## In₂SSe₂ (#8)
PET-OMAD-S+D3(BJ) (machine-learned potential) results
volume: 26 Å³ per atom

## MgBi₂HfO₆ (#146)
DFT (PBEsol) results
volume: 13 Å³ per atom

## TaNi₅ (#189)
HISS results
volume: 11 Å³ per atom

## YLaIrZn (#216)
PBEsol+SOC results
volume: 22 Å³ per atom

## AgPd₂Pt₅ (#38)
EAM (force field) results
volume: 15 Å³ per atom

## ordered In₀.₅Al₀.₅Se (#62)
DFT (PBEsol) results
volume: 26 Å³ per atom

## CaMgZn2Al (I-4m2), +1.5% biaxial strain in the (001) plane
PET-OMat-S (machine-learned potential) results
volume: 21 Å³ per atom

## SrMgZn₅ (#119)
DFT (r2SCAN) results
volume: 18 Å³ per atom

## MgGe5 (P-62m)
DFT (PBEsol) results
volume: 18 Å³ per atom

## Cd₂Zn₂S₃Te (#160), (0001)-plane biaxial strain: -1%
Stillinger-Weber (force field) results
volume: 24 Å³ per atom

## Mg2CdZnO4 (R3m), +1% uniaxial strain along [0001]
DFT (PBEsol) results
volume: 10 Å³ per atom

## Be₂Zn₃Se₄Te (#160), (112̄0)-plane biaxial strain: -1%
DFT (PBEsol) results
volume: 21 Å³ per atom